Relaxed structures from a DFT study of Rh on Ti's site in TiO2 (P42/mnm)

They can include metastable forms, forms that only their symmetry keeps from distorting, and reference structures, such as a clean host or a free molecule. Many lattices were held, and may come from another functional. Learned potentials proposed many of the starting structures, and made any amorphous part.

A supercell with the defect (96 O, 1 Rh and 47 Ti atoms, charge +2, net moment 1 μB), relaxed in HSE06:
144
Lattice="0 9.1924 8.8595 9.1924 0 -8.8595 0 9.1924 -8.8595" pbc="T T T"
O 7.779 7.777 -14.751
Ti 9.133 9.131 -14.772
O 8.296 5.491 -13.279
O 5.483 8.296 -13.28
O 8.296 10.082 -13.288
Ti 6.957 6.886 -13.239
O 7.788 7.788 -11.806
Ti 4.561 9.13 -11.837
O 6.001 10.606 -11.81
O 7.786 12.399 -11.803
Ti 6.881 11.499 -10.386
O 8.298 5.489 -10.333
Ti 6.867 6.941 -10.324
O 5.49 8.301 -10.336
O 3.692 10.094 -10.329
O 8.3 10.093 -10.345
O 5.478 12.895 -10.338
O 8.288 14.715 -10.312
O 7.786 3.188 -8.862
Ti 9.184 4.657 -8.888
O 5.995 6.003 -8.858
O 3.188 7.792 -8.865
O 7.784 7.791 -8.861
Ti 4.593 9.292 -8.876
O 5.997 10.607 -8.859
O 7.788 12.399 -8.857
Ti 9.158 13.849 -8.877
Ti 4.612 4.616 -8.787
O 1.374 10.571 -8.848
O 7.851 17.051 -8.833
O 8.294 0.905 -7.361
Ti 6.917 2.274 -7.437
O 5.485 3.709 -7.38
O 3.71 5.491 -7.378
O 8.296 5.492 -7.383
Ti 6.91 6.919 -7.418
Ti 2.317 6.959 -7.425
O 0.907 8.298 -7.363
O 5.497 8.301 -7.379
O 3.7 10.086 -7.379
O 8.299 10.096 -7.404
Ti 2.223 11.449 -7.36
Ti 6.924 11.549 -7.413
O 5.482 12.897 -7.385
O 8.294 14.708 -7.389
Ti 6.766 15.976 -7.301
O 6 1.401 -5.901
O 3.186 3.183 -5.893
O 7.786 3.195 -5.899
Ti 9.167 4.53 -5.933
Ti 4.637 4.631 -5.887
O 1.403 6.005 -5.898
O 6.007 6.002 -5.895
O 3.197 7.789 -5.901
O 7.797 7.794 -5.918
Ti 4.655 9.18 -5.934
O 1.403 10.592 -5.895
O 5.999 10.602 -5.9
O 3.186 12.376 -5.904
O 7.779 12.391 -5.907
Ti 4.531 13.72 -5.939
O 5.982 15.175 -5.879
Ti 6.851 2.259 -4.464
Ti 6.97 6.885 -4.484
O 8.292 10.092 -4.466
Ti 6.894 11.505 -4.476
O 5.478 3.696 -4.426
O 3.7 5.484 -4.427
O 8.299 5.505 -4.427
Ti 2.322 6.907 -4.449
O 0.893 8.301 -4.428
O 5.505 8.304 -4.427
O 3.708 10.089 -4.416
Ti 2.341 11.418 -4.423
O 0.89 12.902 -4.419
O 5.484 12.891 -4.425
O 3.693 14.673 -4.425
Ti 9.167 9.173 -3.149
O 3.174 3.178 -2.952
Ti 4.538 4.542 -2.963
Ti -0.001 4.568 -2.966
O 5.992 5.993 -2.975
Ti 0.031 9.225 -2.993
Ti 4.653 9.186 -2.967
O 3.195 12.386 -2.95
Ti 0.01 13.736 -2.985
Ti 4.62 13.817 -3.008
O 1.409 5.999 -2.949
O 3.201 7.783 -2.949
O 7.803 7.802 -2.927
O 1.405 10.599 -2.948
O 6.021 10.584 -2.939
O 7.796 12.372 -2.943
O 1.393 15.216 -2.942
O 5.994 15.189 -2.943
O 3.179 16.99 -2.937
Ti 6.786 6.8 -1.563
Ti 2.248 2.281 -1.518
O 0.893 3.694 -1.472
O 3.699 5.481 -1.479
Ti 2.295 6.885 -1.524
O 0.897 8.304 -1.484
O 5.512 8.294 -1.463
O 3.711 10.091 -1.473
O 8.312 10.069 -1.461
Ti 2.321 11.555 -1.493
Ti 6.793 11.601 -1.49
O 0.899 12.91 -1.477
O 5.481 12.904 -1.476
O 3.707 14.674 -1.477
Ti 2.394 15.98 -1.487
O 0.875 17.506 -1.461
Ti 0.035 9.237 -0.084
O 3.175 3.18 0.005
Ti 4.507 4.513 -0.024
O 1.406 5.998 0.001
O 6.018 6.026 0.003
O 3.199 7.787 0.003
Ti 4.541 9.208 -0.022
Rh 9.17 9.173 -0.035
O 1.405 10.605 0
O 6.012 10.597 -0.003
O 3.196 12.394 0
O 1.404 15.209 0.001
Ti 2.294 11.518 1.448
O 0.89 3.691 1.484
O 3.699 5.481 1.476
Ti 2.32 6.888 1.453
O 0.899 8.299 1.454
O 5.509 8.291 1.478
O 3.708 10.087 1.476
O 0.901 12.905 1.482
Ti 0.022 9.21 2.814
Ti 4.6 9.151 2.93
O 1.402 10.593 2.943
Ti 0.082 13.815 2.943
O 1.41 6.001 2.953
O 3.197 7.782 2.952
Ti 2.26 6.844 4.392
O 0.895 8.292 4.394
O 3.687 10.083 4.432
Ti 2.335 11.461 4.367
O 0.89 12.888 4.43
O 1.368 10.562 5.943
